Computed values

Formula; Space group; System; Functional; Remark; Result
Ge1 Ru1 Ta1; #187; -; DFT (LDA); -; "electronic DOS in a window of about ±0.2 eV centered on the Fermi energy 0.484 states/eV per atom; average vF 5.953 10⁵ m/s"
Cd1 Pb2 Sn1 Te4; #99; biaxial ε∥ = -0.8%, (110) plane; DFT (PBEsol); without LO-TO splitting; highest optical phonon frequency at Γ 123 cm-1